4H-silicon carbide (No. 186), P$_\text{Si}$-C$_\text{i}$, 4H host, defect with charge +1 and Cs point-group symmetry
functional: DFT (r2SCAN)
remark: the ground state's spin is unsure
bond length C-C (at the defect): 1.362 Å
bond length P-C (the shortest at the defect): 1.700 Å
net spin moment: 2 μB